| Formula | Space group | Method | Formation energy per P atom by the RPA [eV] |
|---|---|---|---|
| TiP2 | Pnma | derived from the RPA on formation and cohesion (on PBEsol's orbitals) | -1.26 |